| Formula | System | Method | Remark | Result |
|---|---|---|---|---|
| adsorbed Au monomer on TiN(111) precovered with one monolayer of F in the positions of the next N atoms | - | r2SCAN+rVV10 | this method missed its lab check on metal adatoms; the adatom is metastable, as it's lower once it enters or rearranges the surface; an idealized termination | adsorption energy from the free atom (negative if bound) -0.508 eV |
| hexagonal BN | N-site C, net spin moment: 0 μB for charge +1, 1 μB for charge 0 | r2SCAN meta-GGA | one charge would lose its carrier to a band; such values missed their lab check | relaxation energy (charge +1, from the geometry of charge 0) 0.16 eV; Huang Rhys factor (charge +1, from the geometry of charge 0) 1.6; effective phonon energy (charge +1, along the +1/0 configuration coordinate) 44 meV; relaxation energy (charge 0, from the geometry of charge +1) 0.17 eV; Huang Rhys factor (charge 0, from the geometry of charge +1) 1.7; effective phonon energy (charge 0, along the +1/0 configuration coordinate) 47 meV |
| missing O atom with N added, near the boundary of amorphous Al2O3 on amorphous InGaZn4O7 | at a depth of 0.2 Å in amorphous InGaZn4O7 from interface 2 | r2SCAN meta-GGA | one site in one model; the glass itself may hold the carrier; includes a wider rearrangement of the stack; the same calculation in HSE06 missed its lab check | transition level above valence band of amorphous InGaZn4O7 (+3/-1) 0.93 eV |
| amorphous In-Ga-Zn-O (In:Ga:Zn = 3:2:1) | O atom (bonded to 2 In and 1 Zn; to 3 In and 1 Zn without the defect; 2.79 Å from the defect) at an O vacancy (charge +2; the missing O was bonded to 2 In and 1 Ga; nearest metals Ga at 2.3 Å, In at 2.5 Å, In at 2.6 Å, Zn at 2.9 Å and In at 3.1 Å) | HSE06 on r2SCAN geometries | such values missed their lab check; a learned potential made the glass | quadrupole coupling C_Q of ¹⁷O 3.17 MHz |
| rhombohedral perovskite AlLaO3 | Cr_i diffusion, path: the lowest for long-range travel, charge +2 | r2SCAN meta-GGA | rough, as the host's stress is far from linear; a rival form or path lies close; the supercell may bias an open shell's anisotropy; not checked against measurements | lowest principal value of the saddle's elastic dipole less the ground state's orientation average (positive if it expands the crystal) -8.5 eV; middle principal value of the saddle's elastic dipole less the ground state's orientation average (positive if it expands the crystal) -5.5 eV; highest principal value of the saddle's elastic dipole less the ground state's orientation average (positive if it expands the crystal) 32.5 eV |
| diamond (C) | NV center (N_C–Va_C), charge 0, spin 1/2, about Cs symmetry, nucleus: C with 4 C at 1.53 to 1.55 Å, 2.42 Å from the atom with the most spin, mean of 2 alike, the higher in isotropic coupling's size of 2 such | PBEsol on HSE06 geometries | may be spin-contaminated | isotropic ¹³C hyperfine coupling a 26.9 MHz; axial ¹³C hyperfine coupling b (A∥ = a + 2b) 4.15 MHz; net spin on the atom (in its Voronoi cell) 0.033 electrons |
| amorphous In-Ga-Zn-O (In:Ga:Zn = 2:3:1) | In atom (bonded to 5 O; 3.68 Å from the defect) at an O vacancy (charge +2; the missing O was bonded to 2 In, 1 Ga and 1 Zn; nearest metals In at 2.3 Å, In at 2.6 Å, Zn at 2.7 Å, Ga at 2.7 Å and In at 3.4 Å) | r2SCAN meta-GGA | such values missed their lab check, which had only other elements; a learned potential made the glass | quadrupole coupling C_Q of ¹¹⁵In 102 MHz; field-gradient asymmetry η 0.79 |
| reaction H2* + I* → HI* + H* on Al-terminated Al3Ti(110) precovered with 6.4 I per nm² | 1.4 nm² surface supercell | optB88-vdW//rev-vdW-DF2 | the same calculation in rev-vdW-DF2 missed its lab check on clean surfaces' barriers; the layer has a lower arrangement that the search missed; the surface itself rearranges; a reactant or product has no intact minimum | reverse activation barrier from the separately adsorbed products 0.74 eV |